DFT results

Within LDA, the (11-20) surface of HgZn3S3Te (space group P3m1) (8.0 Å film) is found to have an electron affinity of 4.27 eV.
Within MS-PBEl, the CaAg2SiSe4 (1 0 0) surface (space group #23) (7.0 Å slab) is found to have an electron affinity of 4.06 eV.
the Rb2LiAlF6 (11-20) surface (space group #164) (5.9 Å slab) was studied in HSE06, where its electron affinity equals 1.22 eV.
the InGaS2Se (0 1 0) surface (space group #8) (5.7 Å slab) was studied in PBEsol, where its electron affinity equals 4.16 eV.
Within r2SCAN+D3(BJ), a sheet of N2S3Cl2 (space group P21) (2 layers) (remark: doubtful) is found to have an electron affinity of 4.60 eV.
the Cd3Se2Te (0 1 0) surface (space group #44) (13.2 Å slab) was studied in r2SCAN+SOC, where its electron affinity equals 4.23 eV.
A two-dimensional crystal of ZrSHBr was studied in LDA (remark: doubtful), where its electron affinity equals 4.91 eV.
Within HSE06+D3(BJ), a two-dimensional crystal of LaAt3 (space group #63) (1-layer) is found to have an electron affinity of 3.42 eV.
the La2OS2 (0 1 0) surface (space group #36) (7.6 Å slab) was studied in MVS, where its electron affinity equals 2.44 eV.
Within r²SCAN, the (11-20) surface of Sr2CoCuP2 (space group P-6m2) (5.9 Å film) is found to have an electron affinity of 3.20 eV.
Within r2SCAN+D3(BJ), a two-dimensional crystal of thallium oxychloride (TlOCl) (space group #59) (2L) is found to have an electron affinity of 6.55 eV.
A two-dimensional crystal of AsSeCl (space group #156) (2L) was studied in rSCAN (remark: doubtful), where its electron affinity equals 4.08 eV.
The (10-10) surface of cesium magnesium tribromide (CsMgBr3) (space group #194) (19.6 Å slab) was studied in HISS, where its electron affinity equals 1.11 eV.
Within LDA, the RbKS (0 1 0) surface (space group #62) (9.9 Å slab) is found to have an electron affinity of 1.10 eV.
The (100) surface of CsAlTe2 (space group I4/mcm) (4.5 Å film) was studied in PBEsol, where its electron affinity equals 2.70 eV.
Within SCAN+rVV10, the AlBP2 (1 0 0) surface (space group #31) (8.6 Å slab) is found to have an electron affinity of 3.91 eV.